aqueous [Cu(CH4N2O)(H2O)2]⁺, T-shaped, singlet, ligand bound by 1 carbonyl O; ligand, in any protonation state: urea by ωB97M-V/SMD//B3LYP-D4 with 12 explicit outer waters → intrinsic atomic orbital charge summed over the explicit outer waters 0.26 e